DFT results

We ran r2SCAN meta-GGA on Ta4NbW3 in Pmmm and found that its mean Bader basin volume (Ta) is 15.6 Å³, its mean Bader basin volume (Nb) is 16.1 Å³ and its mean Bader basin volume (W) is 19.4 Å³.